DFT results

W3N on amorphous HfSiO4 was studied in r2SCAN with HSE06 band edges (remark: a learned potential made the glass; doubtful), where its p-type SBH equals 4.46 eV.
Within r2SCAN with HSE06 band edges, a film of Ba3Be on a-ZrO2 (remark: a learned potential made the glass; doubtful) is found to have a p-type SBH of 4.35 eV.
Within r2SCAN+rVV10 with HSE06 band edges, Pm-3m BaNbO3(100) on I4mm Pb2ZrTiO6(110) [perovskite (100)] (remark: this method failed a lab check: a barrier's change between two metals on one substrate) is found to have a p-type SBH of 3.07 eV.
Within r2SCAN with HSE06 band edges, a film of Sb3Al on a-Al2O3 (remark: a learned potential made the glass; doubtful) is found to have a p-type SBH of 4.07 eV.
Within r2SCAN with hybrid band edges, a-Al0.8La0.2O1.5 on top of GaN (remark: a learned potential made the glass) is found to have a valence band offset of GaN with respect to Al0.8La0.2O1.5 of 1.23 eV.
Ta3Cu on amorphous ZrO2 was studied in r2SCAN with HSE06 band edges (remark: a learned potential made the glass; doubtful), where its p-type SBH equals 3.88 eV.
Within r2SCAN with HSE06 band edges, a film of Ni3Pt on a-HfSiO4 (remark: a learned potential made the glass; doubtful) is found to have a p-type SBH of 4.05 eV.
a film of AlLa on a-Al2O3 was studied in r2SCAN with HSE06 band edges (remark: a learned potential made the glass; doubtful), where its p-type SBH equals 4.88 eV.
a film of NbY on a-HfO2 was studied in r2SCAN with HSE06 band edges (remark: a learned potential made the glass; doubtful), where its p-type SBH equals 4.58 eV.
Within r2SCAN with HSE06 band edges, a film of Au3Ru on a-HfO2 (remark: a learned potential made the glass; doubtful) is found to have a p-type SBH of 3.08 eV.
a-La0.5Ta0.5O1.71N0.19 on top of 4H-SiC was studied in r2SCAN with hybrid band edges (remark: a learned potential made the glass), where its valence band offset of 4H-SiC with respect to La0.5Ta0.5O1.71N0.19 equals 1.50 eV.
a-Y0.6La0.4O1.5 on top of GaN was studied in r2SCAN with hybrid band edges (remark: a learned potential made the glass), where its valence band offset of GaN with respect to Y0.6La0.4O1.5 equals 0.632 eV.